Calculated properties

r2SCAN+U shifted to the HSE06 gap run on CsFePdF6 in P312 finished: energy at which direct absorption first reaches 1 per micrometre = 4.20 eV, calculated blueshift of the absorption onset from the bandgap = 0.07 eV, energy at which direct absorption first reaches 10 per micrometre = 4.32 eV, optical absorption coefficient for vertical transitions at a wavelength of 589 nm = 0.00 per μm, ideal solar cell efficiency for a 0.5 μm thick absorber with direct absorption only = 0.0 %
r2SCAN shifted to the HSE06 gap run on La3Si6N11 in No. 100 finished: energy at which direct absorption first reaches 1 per micrometre = 4.53 eV, calculated blueshift of the absorption onset from the bandgap = 0.25 eV, energy at which direct absorption first reaches 10 per micrometre = 4.98 eV, optical absorption coefficient for vertical transitions at a wavelength of 589 nm = 0.00 per μm, ideal solar cell efficiency for a 0.5 μm thick absorber with direct absorption only = 0.0 %
r2SCAN shifted to the HSE06 gap run on Ag3(NO3)2(SCN) in P-1 finished: energy at which direct absorption first reaches 1 per micrometre = 3.78 eV, calculated blueshift of the absorption onset from the bandgap = 0.38 eV, energy at which direct absorption first reaches 10 per micrometre = 4.62 eV, optical absorption coefficient for vertical transitions at a wavelength of 589 nm = 0.00 per μm, ideal solar cell efficiency for a 0.5 μm thick absorber with direct absorption only = 0.5 %
r2SCAN shifted to the HSE06 gap run on NaAlSiS4 in Cmcm finished: energy at which direct absorption first reaches 1 per micrometre = 4.25 eV, calculated blueshift of the absorption onset from the bandgap = 0.79 eV, energy at which direct absorption first reaches 10 per micrometre = 5.11 eV, optical absorption coefficient for vertical transitions at a wavelength of 589 nm = 0.00 per μm, ideal solar cell efficiency for a 0.5 μm thick absorber with direct absorption only = 0.0 %
r2SCAN+rVV10 shifted to the HSE06 gap run on C14H21NO3 in No. 4 finished: energy at which direct absorption first reaches 1 per micrometre = 4.60 eV, calculated blueshift of the absorption onset from the bandgap = 0.01 eV, energy at which direct absorption first reaches 10 per micrometre = 4.62 eV, optical absorption coefficient for vertical transitions at a wavelength of 589 nm = 0.00 per μm, ideal solar cell efficiency for a 0.5 μm thick absorber with direct absorption only = 0.0 %
r2SCAN+rVV10 shifted to the HSE06 gap run on K3AuH2 in No. 11 finished: energy at which direct absorption first reaches 1 per micrometre = 3.03 eV, calculated blueshift of the absorption onset from the bandgap = 0.11 eV, energy at which direct absorption first reaches 10 per micrometre = 3.05 eV, optical absorption coefficient for vertical transitions at a wavelength of 589 nm = 0.00 per μm, ideal solar cell efficiency for a 0.5 μm thick absorber with direct absorption only = 4.1 %
r2SCAN shifted to the HSE06 gap run on Ra2AuInO4 in P4/mmm finished: energy at which direct absorption first reaches 1 per micrometre = 3.61 eV, calculated blueshift of the absorption onset from the bandgap = 0.97 eV, energy at which direct absorption first reaches 10 per micrometre = 4.39 eV, optical absorption coefficient for vertical transitions at a wavelength of 589 nm = 0.00 per μm, ideal solar cell efficiency for a 0.5 μm thick absorber with direct absorption only = 1.2 %
r2SCAN shifted to the HSE06 gap run on Rb2BeH4 in No. 62 finished: energy at which direct absorption first reaches 1 per micrometre = 5.87 eV, calculated blueshift of the absorption onset from the bandgap = 0.09 eV, energy at which direct absorption first reaches 10 per micrometre = 6.10 eV, optical absorption coefficient for vertical transitions at a wavelength of 589 nm = 0.00 per μm, ideal solar cell efficiency for a 0.5 μm thick absorber with direct absorption only = 0.0 %
r2SCAN shifted to the HSE06 gap run on ZrO2 (zirconia) in No. 125 finished: energy at which direct absorption first reaches 1 per micrometre = 5.78 eV, calculated blueshift of the absorption onset from the bandgap = 0.09 eV, energy at which direct absorption first reaches 10 per micrometre = 5.92 eV, optical absorption coefficient for vertical transitions at a wavelength of 589 nm = 0.00 per μm, ideal solar cell efficiency for a 0.5 μm thick absorber with direct absorption only = 0.0 %
r2SCAN+U shifted to the HSE06 gap run on Mn4OF6 in No. 186 finished: energy at which direct absorption first reaches 1 per micrometre = 4.49 eV, calculated blueshift of the absorption onset from the bandgap = 0.50 eV, energy at which direct absorption first reaches 10 per micrometre = 6.25 eV, optical absorption coefficient for vertical transitions at a wavelength of 589 nm = 0.00 per μm, ideal solar cell efficiency for a 0.5 μm thick absorber with direct absorption only = 0.0 %
r2SCAN+rVV10 shifted to the HSE06 gap run on Ti(HAsO4)2·H2O in No. 14 finished: energy at which direct absorption first reaches 1 per micrometre = 5.02 eV, calculated blueshift of the absorption onset from the bandgap = 0.04 eV, energy at which direct absorption first reaches 10 per micrometre = 5.22 eV, optical absorption coefficient for vertical transitions at a wavelength of 589 nm = 0.00 per μm, ideal solar cell efficiency for a 0.5 μm thick absorber with direct absorption only = 0.0 %
r2SCAN shifted to the HSE06 gap run on K3Dy2TmO6 in No. 12 (remark: 4f levels left out) finished: energy at which direct absorption first reaches 1 per micrometre = 5.76 eV, calculated blueshift of the absorption onset from the bandgap = 0.18 eV, energy at which direct absorption first reaches 10 per micrometre = 5.89 eV, optical absorption coefficient for vertical transitions at a wavelength of 589 nm = 0.00 per μm, ideal solar cell efficiency for a 0.5 μm thick absorber with direct absorption only = 0.0 %